Calculated properties

1. Br + La system (two neutral atoms in free space), lowest electronic state found, the interaction energy over the bare nuclei's repulsion: scalar-relativistic r2SCAN (remark: not checked against measurements; r2SCAN's free La atom has a configuration that isn't the lowest in CCSD(T)) Coulomb screening function at an internuclear distance of 1.1 Å 0.00622, Coulomb screening function at an internuclear distance of 1.2 Å 0.00466, Coulomb screening function at an internuclear distance of 1.3 Å 0.00347, Coulomb screening function at an internuclear distance of 1.4 Å 0.00253, Coulomb screening function at an internuclear distance of 1.5 Å 0.00182, Coulomb screening function at an internuclear distance of 1.6 Å 0.00127
2. three-coordinated Si dangling-bond site (all three neighbours O) near the interface of SiO2 on a Si(001) substrate, interface model 3, 3.6 Å into the amorphous SiO2 from interface 2, total charge 0, reaction: Si-H + HF → Si-F + H2: HISS (remark: one path at one site in one model; more than one step, with one saddle converged; not checked against measurements) ΔETS relative to a lone neutral passivated DB and HF gas 1.51 eV
3. gas-phase reaction ZrCl3(OEt) → ZrCl3(OH) + C2H4: r2SCAN-D4//PBE0-D3(BJ) (remark: not checked against measurements) ΔH^‡(298 K), single step 237.3 kJ/mol
4. gas-phase reaction HfMe4 + H2O → HfMe3(OH) + CH4: ωB97M-V//PBE0-D3(BJ) (remark: not checked against measurements) enthalpy of reaction at 298 K -190.1 kJ/mol, ΔG (298 K, 1 bar) -192 kJ/mol, ΔG (500 K, 1 bar) -193 kJ/mol, ΔG (700 K, 1 bar) -194 kJ/mol
5. near-interface trivalent silicon (two N back bonds, one O back bond), Si4O5N2 on Si(001), 4.1 Å into the amorphous Si4O5N2 from interface 1, total charge 0, reaction: Si-H + HF → Si-F + H2: r2SCAN (remark: one path at one site in one model; an end point may not be fully relaxed; more than one step, with one saddle converged; not checked against measurements) ΔETS relative to a lone neutral passivated DB and HF gas 0.67 eV
6. gas-phase reaction Mn(MeCp)(CO)3 + H2O → Mn(OH)(CO)3 + MeCpH: ωB97M(2)//PBE0-D3(BJ) (remark: not checked against measurements; the saddle lies below the separated products; far from the other functionals; the barrier from the reactants' complex may be much higher) HTS − ΣH(separated reactants) at 298 K, one step 248.9 kJ/mol
7. the gas-phase ligand exchange Ir(hfac)(CO)2 + AlH3 → IrH(CO)2 + AlH2(hfac), hfac: hexafluoroacetylacetonate: r2SCAN-D4//ωB97X-D3(BJ) (remark: not checked against measurements) enthalpy of the singlet transition state for step 2 of 2 relative to the separated reactants at 298 K -116.0 kJ/mol
8. free-standing Hf0.5Zr0.5O2 slab (parent phase: polar orthorhombic Pca21, orientation: (001), cation layers: 2), polar axis c, Hf and Zr in alternate planes, with 1 × (F⁻ added on the positive face and O replaced by F on the negative face) per 26 Å² cell: r2SCAN+rVV10 (remark: not checked against measurements; it may have no barrier to the lower form; only metastable; the k-mesh can miss a band edge) ionisation potential at the positive polar surface 7.64 eV, ionization energy (IE) at the face with negative polarization charge 7.61 eV, Eea (positively polarised face) 3.44 eV, EA of the negatively polarized surface 3.41 eV, computed bandgap energy (counting any surface states) 4.20 eV
9. wurtzite AlN (space group P63mc), interstitial C, charge +3, spin 1/2, about C3v symmetry, nucleus: Al with 4 N at 1.86 to 2.01 Å, 2.45 Å from the atom with the most spin, mean of 3 alike: DD-PBE0 on HSE06 geometries (remark: this charge is never the stable one; a lower, rearranged state exists; the isotropic part lacks core polarization) isotropic component of the aluminum-27 hyperfine interaction 21.7 MHz, b(²⁷Al) = (A∥ − A_iso)/2 -0.71 MHz
10. GaN (wurtzite), La content 8.33% of cation sites, (0001) film at -2% biaxial strain, one quasi-random Ga44La4N48 cell: LDA (remark: not checked against measurements) lattice parameter a 3.158 angstrom, c 5.276 angstrom
11. aqueous cleavage of the Si-C bond of Si(OH)3-CH2OH (a cluster model of a low-k film, as made or after a plasma) by OH⁻, 3 further explicit waters, etchant at 1 mol/L, associative path: r2SCAN-D4/SMD//B3LYP-D4 (remark: this method missed its lab check) Δ‡G at 25 °C (greatest increase from the reactants or any preceding local minimum) 117.0 kJ/mol, log10 of the Eyring rate constant per bond (s⁻¹) at 25 °C and 1 M etchant -7.7
12. TiAlN2 (space group I4_1/amd), interstitial O atom, most stable site, O takes a site of N and pushes that atom out, O next to 2 Al and 3 Ti and 1 N, host N displaced off the lattice sites: r2SCAN closest O-Al contact 1.87 angstrom, closest O-Ti contact 2.15 angstrom, closest O-N contact 2.33 angstrom, off-center displacement of O from the vacancy at the nearest ideal N site 0.32 angstrom
13. P + Te system (two neutral atoms in free space), lowest electronic state found, head-on collision, by centre-of-mass energy: scalar-relativistic LDA (remark: not checked against measurements) closest-approach distance at 1000 eV 0.568 angstrom, closest-approach distance at 3000 eV 0.3821 angstrom
14. 3C-SiC (space group F-43m), interstitial As atom, charge +5, no free-carrier scattering: r2SCAN + T-matrix and Boltzmann transport (remark: this method missed its lab check on dopants that give free carriers; the defect's scattering is probably a little low; may not be converged in the phonon mesh) 300 K lattice thermal conductivity at a defect density of 1E17 cm-3 503 W m⁻¹ K⁻¹, kL (300 K, defect conc. 1e18 cm⁻³) 484 W m⁻¹ K⁻¹, lattice heat conductivity for 1 × 10¹⁹ defects per cubic centimeter at 300 K 377 W m⁻¹ K⁻¹, phononic thermal conductivity at 300 K with 1 × 10²⁰ defects per cubic centimeter 192 W m⁻¹ K⁻¹
15. bare a-InGaZnO4, surface O atom (bonded to 3 Zn, and to Al of the adsorbate; 1.6 Å below the adsorbate-free surface's top heavy atom) beside intact adsorbed AlEt3, coverage 0.86 per nm²: r2SCAN+rVV10 (remark: one small patch, and a learned potential made the glass; at best metastable, as a reacted form is lower) shortest O–Zn bond 1.96 angstrom, maximum O–Zn bond length 2.11 angstrom, interatomic distance of the O-Al bond (substrate to adsorbate) 1.82 angstrom
16. gaseous WCl3(NH2), name: amidotrichlorotungsten: ωB97X-D3(BJ) highest Hirshfeld-partitioned spin population at a single Cl center 0.17, Hirshfeld ρ_spin(NH2) 0.08
17. an isolated pair of neutral Cs and Lu atoms, lowest electronic state found, classical scattering by the repulsive part of the potential, by centre-of-mass energy: scalar-relativistic LDA (remark: not checked against measurements) momentum-transfer cross section at 100 eV 5.87 Å², momentum-transfer cross section at 300 eV 3.69 Å², momentum-transfer cross section at 1000 eV 2.08 Å², momentum-transfer cross section at 3000 eV 1.17 Å²
18. single rhodium adatom on suspended monolayer InSe without defects: r2SCAN+rVV10 (remark: not checked against measurements; a trap on the path costs more to leave) barrier to cross the sheet from its landing position 0.45 eV
19. (3-dimethylaminopropyl)dimethylindium adsorbed on hydroxylated α-Al2O3(0001), with 15.3 bridging OH per nm², coverage 0.73 per nm², intact: r2SCAN+rVV10 (remark: not checked against measurements) adsorption energy (negative if bound) -0.83 eV
20. one Li atom on free-standing monolayer 1H-MoTe2 with one Mo vacancy: HSE06+rVV10 on r2SCAN+rVV10 geometries (remark: the same calculation in r2SCAN+rVV10 missed its lab check) binding strength at the deepest site, measured from the isolated atom (positive if bound) 3.29 eV, energy of the transition state for crossing the sheet, with the free atom as zero -2.06 eV, energy of the most strongly bound site measured from the adatom state on the pristine sheet -1.69 eV, energy at the through-sheet saddle point with respect to an adatom on the defect-free sheet -0.46 eV
21. RuAl (space group Pm-3m), under a constant hydrostatic pressure of 8 GPa, in shear on (110) along [001], other stresses relaxed, stress and strain counted from the hydrostatic state: r2SCAN (remark: not checked against measurements; run without spin, though a magnetic state lies lower at the highest stress; approximate; only a few wavevectors were tested) soft-phonon-limited theoretical strength (true stress) 20.2 GPa, engineering shear strain γ at first instability 18.5 %
22. zinc-blende InP (space group F-43m), F on P's site, neutral, F relaxed off the site, like an interstitial beside a vacancy, 1e20 defects/cm³: HSE06 (partly with r2SCAN force constants) + T-matrix and Boltzmann transport (remark: the same calculation in r2SCAN missed its lab check; rough, as an atom is too loosely held to be harmonic) phonon thermal conductivity at 200 K 22.7 W m⁻¹ K⁻¹, phonon thermal conductivity at 400 K 13.8 W m⁻¹ K⁻¹, phonon thermal conductivity at 600 K 10.2 W m⁻¹ K⁻¹
23. GaEt3 adsorbed on bare Ir(111), coverage 0.98 per nm², reacted: split into GaC2H5 (on Ir) and 2 × C2H5 (on Ir), 2 Ga-C bonds opened: vdW-DF2 d_min(Ga_ads-Ir_surf) 2.54 angstrom
24. free-standing β-Ga2O3 (100) slab (C2/m phase) with 6 cation layers, indexed on a 12.2 × 3.0 × 5.8 Å cell, 2×1 cell, with 1 NH3 taken up on each face per 35 Å² cell: r2SCAN+rVV10 (remark: not checked against measurements) mean d(M–NH3) for surface NH3 bonded to 1 cation 2.12 angstrom, average Bader charge of surface NH3 bonded to 1 cation 0.11 e, mean d(M–O_3c) at the surface 1.96 angstrom, mean Bader charge of 3-coordinate oxygen at the surface -1.30 e
25. Na + Te system (two neutral atoms in free space), lowest electronic state found, spin-unrestricted: scalar-relativistic PBE0 (remark: unlike r2SCAN's) 2M_S at R = 0.3 Å 1
26. Al(CH3)2Cp adsorbed on Al/Ir-terminated IrAl(110): rev-vdW-DF2 change in zero-point energy upon adsorption 0.04 eV, adsorbate net charge from Bader charge analysis 0.03 e, ΔΦ_ads at an area of 1.02 nm² per adsorbate -0.96 eV, upper end of the adsorbate's harmonic vibrational spectrum 3067 1/cm
27. otherwise pristine 2×1-reconstructed silicon (001) surface, band of the Ge-Cl stretch of Cl bonded to Ge (one mode per cell) at the reacting site before the step Cl* + H* → HCl(g) (at neighbouring atoms of two dimers in one row (Ge-Cl and Ge-H)), 2.4 nm² cell: PBEsol mean internuclear distance r of the bonds taking part in the stretch 2.203 angstrom
28. bare platinum(111), reaction Hf(NMe2)4 → C8H23HfN4* + H* (by C-H scission; Hf(NMe2)4 = tetrakis(dimethylamido)hafnium) at a full inhibitor layer of 3-hexyne (bound by hexyne → C6H9* + ½ H2; 3.0 per nm²), 1.67 nm² cell: r2SCAN+rVV10 (remark: not checked against measurements) apparent barrier (transition state vs. separated reactants) 0.62 eV, barrier height measured from the adsorbed state 1.41 eV, ΔETS, inhibited minus uninhibited surface, each at its best site 4.15 eV
29. Ir(OH)⁺ + OH + 2e⁻ channel in electron ionization of gas-phase Ir(OH)2: PBE0-D3(BJ)//ωB97X-D3(BJ) (remark: not checked against measurements; a ground state's spin is unsure) thermodynamic threshold (T = 0 K) 12.58 eV
30. SiBr2N(CH3)2* → SiBrN(CH3)2* + Br* on the Si-terminated (10-11) surface of hexagonal MoSi2: harmonic transition-state theory on r2SCAN+rVV10//rev-vdW-DF2 (remark: the same calculation in rev-vdW-DF2 missed its lab check on barriers; the surface itself rearranges) log10(k_rev/s⁻¹) at 300 °C, per site at unit coverages 3.5
31. bare molybdenum(110), reaction HfCl4 → HfCl4* (between the inhibitors) at a full inhibitor layer of 3-hexyne (bound by hexyne → C6H9* + ½ H2; 3.3 per nm²), less one molecule per cell,, 1.54 nm² cell, gas at 10 Pa: transition-state theory on r2SCAN+rVV10 (remark: not checked against measurements; from a constrained structure, not a true saddle; the top may be a constrained point on the way into the layer; with estimated vibrations) log10 of the net rate per site in s⁻¹ at 150 °C, for this reaction in the absence of competing ones 2.9, log10 of the net rate per site in s⁻¹ at 250 °C, for this reaction in the absence of competing ones 2.3, log10 of the net rate per site in s⁻¹ at 350 °C, for this reaction in the absence of competing ones 2.0
32. SiH3 on acac-precovered Rh(111) (1.9 acac/nm²), 1.57 nm² cell, acac: acetylacetonate: optB88-vdW//rev-vdW-DF2 (remark: the same calculation in rev-vdW-DF2 missed its lab check on clean surfaces; an adsorbed state may be short-lived) formation energy ΔEf with respect to gaseous SiH4 and H2 -1.69 eV